DFT results

According to TM, a zirconium-for-vanadium substitution in VCr2AlB4 [Pmmm] (site fraction 1/4) (remark: doubtful: it includes the strain energy of another functional's geometry) has a ΔE_sub of 0.98 eV.
According to r2SCAN+SOC, a copper-for-scandium substitution in rock-salt ScS [Fm-3m] (site fraction 1/16) (remark: doubtful) has a ΔE_sub of 2.67 eV.
According to DFT (PBEsol), Si substituting for Al in InAlAs2 [P3m1] (1 in 9) (remark: doubtful) has a ΔE_sub of 1.53 eV.
According to r2SCAN+rVV10, a phosphorus-for-oxygen substitution (next to 2 Bi) in Bi6MoO12 [R-3] (site fraction 1/24) (remark: doubtful: it includes the strain energy of another functional's geometry) has a ΔE_sub of 5.51 eV.
According to optPBE-vdW, a molybdenum-for-manganese substitution in Cu3Au-type MnNi3 (site fraction 1/8) (remark: doubtful: it includes the strain energy of another functional's geometry) has a ΔE_sub of 0.03 eV.
At the r2SCAN+rVV10 level, Ru substituting for Ir (site 1 of 2) in Sc4Ir3Ni [I4/mmm] (1 in 12) (remark: doubtful: it includes the strain energy of another functional's geometry) shows a ΔE_sub of 0.89 eV.
At the MACE-MPA-0 (machine-learned potential) level, Fe substituting for Pt in Y2PtAg [P4/mmm] (1 in 8) shows a ΔE_sub of 2.74 eV.
According to r2SCAN meta-GGA, N substituting for O (site 1 of 2) in K2Zn3O4 [C2/c] (1 in 16) has a ΔE_sub of 4.59 eV.
According to DFT-LDA, a copper-for-magnesium substitution in ordered Mg0.5Hg0.5O [R-3m] (site fraction 1/13) (remark: doubtful: it includes the strain energy of another functional's geometry) has a ΔE_sub of 5.33 eV.
At the DFT-LDA level, an antimony-for-lead substitution (site 5 of 5) in Pb5Sn2Se2Te5 [Cm] (site fraction 1/15) (remark: doubtful: it includes the strain energy of another functional's geometry) shows a ΔE_sub of 1.10 eV.
According to DFT (PBEsol), a bromine-for-carbon substitution in Al4CO4 [Cmc2_1] (site fraction 1/6) has a ΔE_sub of 4.44 eV.
According to MACE-MPA-0 (machine-learned potential), a tungsten-for-tin substitution in IrSn [P-3m1] (site fraction 1/18) has a ΔE_sub of 1.13 eV.
At the DFT (PBEsol) level, a tin-for-gallium substitution (3-fold site) in SmCoGa5 [P4/mmm] (site fraction 1/20) (remark: not the ground state) shows a ΔE_sub of 0.22 eV.
At the SCAN+rVV10 level, a lithium-for-germanium substitution in A15 Nb3Ge [Pm-3n] (site fraction 1/8) (remark: doubtful: it includes the strain energy of another functional's geometry) shows a ΔE_sub of 3.10 eV.
At the optPBE-vdW level, a nickel-for-cobalt substitution in Sc3CoAl5 [Amm2] (site fraction 1/4) shows a ΔE_sub of -0.33 eV.
According to r2SCAN meta-GGA, a germanium-for-bismuth substitution in ZnBi2O4 [C2/m] (site fraction 1/8) has a ΔE_sub of 0.40 eV.
At the PET-OMat-S (machine-learned potential) level, Cd substituting for In (site 1 of 2) in InBP2 [P3m1] (1 in 8) shows a ΔE_sub of -0.05 eV.
According to PET-OMAD-S (machine-learned potential), In substituting for Pb (next to 2 S and 4 Te) in Pb6SSeTe4 [P1] (1 in 18) (remark: doubtful) has a ΔE_sub of 0.32 eV.
According to PET-OMat-S (machine-learned potential), a phosphorus-for-sulfur substitution (next to 2 Cr) in LaCrS3 [Pnma] (site fraction 1/24) has a ΔE_sub of 1.67 eV.
At the HSE06 hybrid DFT level, a bismuth-for-iridium substitution in Sc2Ir2O7 [Fd-3m] (site fraction 1/8) shows a ΔE_sub of -0.64 eV.
According to vdW-DF2, a bismuth-for-zirconium substitution (site 2 of 2) in CaSc2Zr3N6 [P-1] (site fraction 1/9) (remark: doubtful: it includes the strain energy of another functional's geometry) has a ΔE_sub of 6.50 eV.
At the PET-OMat-S (machine-learned potential) level, La substituting for Y in Y2Pt3Cu [P63/mmc] (1 in 12) shows a ΔE_sub of 0.32 eV.
According to r2SCAN meta-GGA, an antimony-for-bismuth substitution in Ag2SnBiTe4 [P2/m] (site fraction 1/4) has a ΔE_sub of 0.28 eV.
According to optB88-vdW, an antimony-for-tellurium substitution (site 1 of 3) in MgCd5Te6 [P-4m2] (site fraction 1/12) (remark: doubtful: it includes the strain energy of another functional's geometry) has a ΔE_sub of 1.49 eV.
According to PET-OMAD-S (machine-learned potential), Al substituting for Ge (site 3 of 3) in Sn3Ge3Se2Te4 [P1] (1 in 6) (remark: doubtful: it includes the strain energy of another functional's geometry) has a ΔE_sub of -0.23 eV.
According to PET-OMAD-S (machine-learned potential), a zinc-for-indium substitution in Ba3Pd7In2 [C2/m] (site fraction 1/6) has a ΔE_sub of -0.06 eV.
According to DFT (PBEsol), a strontium-for-protactinium substitution in PaP2 [P4/nmm] (site fraction 1/8) (remark: doubtful) has a ΔE_sub of 1.51 eV.
At the HSE06+D3(BJ) level, a bismuth-for-silicon substitution in SiS2 [P2_1/c] (site fraction 1/12) (remark: doubtful: it includes the strain energy of another functional's geometry) shows a ΔE_sub of 3.11 eV.
According to HSE06 hybrid DFT, Zn substituting for Bi in Ba2BiTaO6 [R-3] (1 in 4) (remark: doubtful: it includes the strain energy of another functional's geometry) has a ΔE_sub of 0.26 eV.
According to r2SCAN meta-GGA, a sulfur-for-nitrogen substitution in YTiNO2 [I2_12_12_1] (site fraction 1/8) has a ΔE_sub of 1.80 eV.
At the BLYP level, a phosphorus-for-silicon substitution (site 4 of 7) in ordered Sn0.125Si0.875 [Pmm2] (site fraction 1/28) (remark: doubtful: it includes the strain energy of another functional's geometry) shows a ΔE_sub of 0.48 eV.
At the DFT (PBEsol) level, a copper-for-cadmium substitution in ordered Cd0.25Hg0.75S0.25Te0.75 [R3m] (site fraction 1/4) shows a ΔE_sub of 0.84 eV.